DFT results

compound	system	functional	remark	result
pair of neutral C and Cl atoms in vacuum	lowest state found, E(AB) − E(A) − E(B)	scalar-relativistic r²SCAN	not checked against measurements	interaction potential at an internuclear distance of 1.4 Å -3.120 eV
pair of neutral Mo and Ag atoms in vacuum	lowest state found, E(AB) − E(A) − E(B)	scalar-relativistic ωB97M-V	not checked against measurements	interaction potential at an internuclear distance of 0.3 Å 11541.8 eV; interaction potential at an internuclear distance of 0.35 Å 7939.3 eV; interaction potential at an internuclear distance of 0.4 Å 5468.6 eV; interaction potential at an internuclear distance of 0.45 Å 3877.1 eV; interaction potential at an internuclear distance of 0.5 Å 2845.4 eV; interaction potential at an internuclear distance of 0.6 Å 1631.5 eV
an isolated pair of neutral Ru and Pt atoms	lowest electronic state found, relative to the separate atoms	scalar-relativistic ωB97M-V	not checked against measurements; lacks spin-orbit coupling, which matters here	interaction potential at an internuclear distance of 1.8 Å 2.056 eV; interaction potential at an internuclear distance of 2 Å -1.638 eV; interaction potential at an internuclear distance of 2.2 Å -2.718 eV
pair of neutral Rb and Os atoms in vacuum	lowest state found, E(AB) − E(A) − E(B)	scalar-relativistic ωB97M-V	not checked against measurements	interaction potential at an internuclear distance of 0.35 Å 9544.5 eV; interaction potential at an internuclear distance of 0.4 Å 6562.2 eV; interaction potential at an internuclear distance of 0.45 Å 4624.4 eV; interaction potential at an internuclear distance of 0.5 Å 3286.2 eV; interaction potential at an internuclear distance of 0.6 Å 1730.3 eV; interaction potential at an internuclear distance of 0.7 Å 988.4 eV
pair of neutral Ag and W atoms in vacuum	lowest state found, E(AB) − E(A) − E(B)	scalar-relativistic r²SCAN	not checked against measurements	interaction potential at an internuclear distance of 0.4 Å 7801.2 eV; interaction potential at an internuclear distance of 0.45 Å 5386.7 eV; interaction potential at an internuclear distance of 0.5 Å 3807.8 eV; interaction potential at an internuclear distance of 0.6 Å 2054.9 eV; interaction potential at an internuclear distance of 0.7 Å 1175.2 eV; interaction potential at an internuclear distance of 0.8 Å 685.0 eV
pair of neutral Tc and La atoms in vacuum	lowest state found, E(AB) − E(A) − E(B)	scalar-relativistic ωB97M-V	not checked against measurements	interaction potential at an internuclear distance of 0.8 Å 648.2 eV; interaction potential at an internuclear distance of 0.9 Å 408.0 eV; interaction potential at an internuclear distance of 1 Å 254.9 eV; interaction potential at an internuclear distance of 1.1 Å 157.2 eV; interaction potential at an internuclear distance of 1.2 Å 95.53 eV; interaction potential at an internuclear distance of 1.3 Å 56.95 eV
pair of neutral Fe and I atoms in vacuum	lowest state found, E(AB) − E(A) − E(B)	scalar-relativistic LDA	not checked against measurements	interaction potential at an internuclear distance of 0.3 Å 8549.3 eV; interaction potential at an internuclear distance of 0.35 Å 5773.7 eV; interaction potential at an internuclear distance of 0.4 Å 4040.4 eV; interaction potential at an internuclear distance of 0.45 Å 2905.7 eV; interaction potential at an internuclear distance of 0.5 Å 2085.0 eV; interaction potential at an internuclear distance of 0.6 Å 1116.0 eV
an isolated pair of neutral P and Pd atoms	lowest electronic state found, relative to the separate atoms	scalar-relativistic MP2	not checked against measurements	interaction potential at an internuclear distance of 0.6 Å 728.3 eV; interaction potential at an internuclear distance of 0.7 Å 443.6 eV; interaction potential at an internuclear distance of 0.8 Å 275.8 eV; interaction potential at an internuclear distance of 0.9 Å 166.1 eV; interaction potential at an internuclear distance of 1 Å 99.39 eV; interaction potential at an internuclear distance of 1.1 Å 59.73 eV
pair of neutral Li and W atoms in vacuum	lowest state found, E(AB) − E(A) − E(B)	scalar-relativistic MP2	not checked against measurements; lacks spin-orbit coupling, which matters here	interaction potential at an internuclear distance of 0.7 Å 121.6 eV; interaction potential at an internuclear distance of 0.8 Å 74.87 eV; interaction potential at an internuclear distance of 0.9 Å 46.69 eV; interaction potential at an internuclear distance of 1 Å 29.34 eV; interaction potential at an internuclear distance of 1.1 Å 18.70 eV; interaction potential at an internuclear distance of 1.2 Å 12.24 eV
isolated P⁰–P⁰ atom pair	lowest state found, E(AB) − E(A) − E(B)	scalar-relativistic LDA	not checked against measurements	interaction potential at an internuclear distance of 0.125 Å 11318.1 eV; interaction potential at an internuclear distance of 0.15 Å 8285.1 eV; interaction potential at an internuclear distance of 0.2 Å 4806.0 eV; interaction potential at an internuclear distance of 0.25 Å 3018.0 eV; interaction potential at an internuclear distance of 0.3 Å 2031.8 eV; interaction potential at an internuclear distance of 0.35 Å 1455.9 eV
an isolated pair of neutral Y atoms	lowest electronic state found, relative to the separate atoms	scalar-relativistic ωB97M-V	not checked against measurements	interaction potential at an internuclear distance of 0.7 Å 757.0 eV; interaction potential at an internuclear distance of 0.8 Å 480.6 eV; interaction potential at an internuclear distance of 0.9 Å 312.7 eV; interaction potential at an internuclear distance of 1 Å 205.9 eV; interaction potential at an internuclear distance of 1.1 Å 137.3 eV; interaction potential at an internuclear distance of 1.2 Å 91.66 eV
pair of neutral Sr and Rh atoms in vacuum	lowest state found, E(AB) − E(A) − E(B)	scalar-relativistic ωB97M-V	not checked against measurements	interaction potential at an internuclear distance of 0.7 Å 841.4 eV; interaction potential at an internuclear distance of 0.8 Å 513.6 eV; interaction potential at an internuclear distance of 0.9 Å 310.0 eV; interaction potential at an internuclear distance of 1 Å 187.3 eV; interaction potential at an internuclear distance of 1.1 Å 114.3 eV; interaction potential at an internuclear distance of 1.2 Å 70.13 eV
pair of neutral Sr and Tl atoms in vacuum	lowest state found, E(AB) − E(A) − E(B)	scalar-relativistic PBE0	not checked against measurements; lacks spin-orbit coupling, which matters here	interaction potential at an internuclear distance of 1.1 Å 178.7 eV; interaction potential at an internuclear distance of 1.2 Å 119.3 eV; interaction potential at an internuclear distance of 1.3 Å 81.25 eV; interaction potential at an internuclear distance of 1.4 Å 56.21 eV; interaction potential at an internuclear distance of 1.5 Å 39.39 eV; interaction potential at an internuclear distance of 1.6 Å 27.77 eV
pair of neutral Ge and Ag atoms in vacuum	lowest state found, E(AB) − E(A) − E(B)	scalar-relativistic LDA	not checked against measurements	interaction potential at an internuclear distance of 0.3 Å 9284.3 eV; interaction potential at an internuclear distance of 0.35 Å 6201.8 eV; interaction potential at an internuclear distance of 0.4 Å 4341.6 eV; interaction potential at an internuclear distance of 0.45 Å 3122.0 eV; interaction potential at an internuclear distance of 0.5 Å 2220.2 eV; interaction potential at an internuclear distance of 0.6 Å 1186.5 eV
pair of neutral H and Co atoms in vacuum	lowest state found, E(AB) − E(A) − E(B)	scalar-relativistic LDA	not checked against measurements	interaction potential at an internuclear distance of 1.2 Å -2.340 eV
pair of neutral Ti and Lu atoms in vacuum	lowest state found, E(AB) − E(A) − E(B)	scalar-relativistic PBE0	not checked against measurements	interaction potential at an internuclear distance of 2.2 Å -0.671 eV
an isolated pair of neutral Sn and Au atoms	lowest electronic state found, relative to the separate atoms	scalar-relativistic CCSD(T)	not checked against measurements	interaction potential at an internuclear distance of 0.9 Å 514.2 eV; interaction potential at an internuclear distance of 1 Å 327.4 eV; interaction potential at an internuclear distance of 1.1 Å 211.8 eV; interaction potential at an internuclear distance of 1.2 Å 138.2 eV; interaction potential at an internuclear distance of 1.3 Å 88.82 eV; interaction potential at an internuclear distance of 1.4 Å 56.87 eV
pair of neutral Si and Re atoms in vacuum	lowest state found, E(AB) − E(A) − E(B)	scalar-relativistic PBE0	not checked against measurements; lacks spin-orbit coupling, which matters here	interaction potential at an internuclear distance of 1.5 Å 10.30 eV; interaction potential at an internuclear distance of 1.6 Å 4.993 eV; interaction potential at an internuclear distance of 1.8 Å -0.792 eV; interaction potential at an internuclear distance of 2 Å -2.931 eV
pair of neutral Cl and Tc atoms in vacuum	lowest state found, E(AB) − E(A) − E(B)	scalar-relativistic Hartree-Fock	not checked against measurements	interaction potential at an internuclear distance of 1.2 Å 48.62 eV; interaction potential at an internuclear distance of 1.3 Å 32.12 eV; interaction potential at an internuclear distance of 1.4 Å 21.11 eV; interaction potential at an internuclear distance of 1.5 Å 13.31 eV; interaction potential at an internuclear distance of 1.6 Å 7.988 eV; interaction potential at an internuclear distance of 1.8 Å 1.761 eV
pair of neutral Be and Cs atoms in vacuum	lowest state found, E(AB) − E(A) − E(B)	scalar-relativistic LDA	not checked against measurements	interaction potential at an internuclear distance of 0.125 Å 9991.7 eV; interaction potential at an internuclear distance of 0.15 Å 7298.5 eV; interaction potential at an internuclear distance of 0.2 Å 4284.9 eV; interaction potential at an internuclear distance of 0.25 Å 2687.4 eV; interaction potential at an internuclear distance of 0.3 Å 1777.9 eV; interaction potential at an internuclear distance of 0.35 Å 1237.8 eV
an isolated pair of neutral He and Na atoms	lowest electronic state found, relative to the separate atoms	scalar-relativistic ωB97M-V	not checked against measurements	interaction potential at an internuclear distance of 2 Å 0.358 eV; interaction potential at an internuclear distance of 2.2 Å 0.257 eV; interaction potential at an internuclear distance of 2.4 Å 0.193 eV; interaction potential at an internuclear distance of 2.6 Å 0.147 eV; interaction potential at an internuclear distance of 2.8 Å 0.112 eV; interaction potential at an internuclear distance of 3 Å 0.083 eV
an isolated pair of neutral S and Ga atoms	lowest electronic state found, relative to the separate atoms	scalar-relativistic ωB97M-V	not checked against measurements	interaction potential at an internuclear distance of 1.8 Å -2.630 eV; interaction potential at an internuclear distance of 2 Å -3.550 eV
pair of neutral Cu and Ga atoms in vacuum	lowest state found, E(AB) − E(A) − E(B)	scalar-relativistic r²SCAN	not checked against measurements	interaction potential at an internuclear distance of 0.25 Å 9294.7 eV; interaction potential at an internuclear distance of 0.3 Å 6071.0 eV; interaction potential at an internuclear distance of 0.35 Å 4103.8 eV; interaction potential at an internuclear distance of 0.4 Å 2760.3 eV; interaction potential at an internuclear distance of 0.45 Å 1918.0 eV; interaction potential at an internuclear distance of 0.5 Å 1378.8 eV
an isolated pair of neutral P and Hg atoms	lowest electronic state found, relative to the separate atoms	scalar-relativistic CCSD(T)	not checked against measurements	interaction potential at an internuclear distance of 0.5 Å 1723.5 eV; interaction potential at an internuclear distance of 0.6 Å 969.3 eV; interaction potential at an internuclear distance of 0.7 Å 582.4 eV; interaction potential at an internuclear distance of 0.8 Å 358.8 eV; interaction potential at an internuclear distance of 0.9 Å 222.1 eV; interaction potential at an internuclear distance of 1 Å 138.7 eV